Computed values

Q: What does vdW-DF-cx give for PtZnSi [#216]?
A: The electronic density of states near the Fermi level (within about 0.2 eV) is 0.384 states/eV per atom and the average Fermi velocity is 10.22 10⁵ m/s.

Q: What does GGA-PBEsol give for Hg3ZnSeTe3 [#25] ((001) in-plane biaxial strain of +1.6%)?
A: The lowest optical phonon frequency at Γ (imaginary shown as negative) is 21.27 cm-1.

Q: What does MS-PBEl give for TiIrRuAl6 [#99]?
A: The electronic density of states near the Fermi level (within about 0.2 eV) is 0.432 states/eV per atom.

Q: What does r²SCAN give for LaRu2RhB2 [#65]?
A: The formation energy from the elements is -0.57 eV/atom.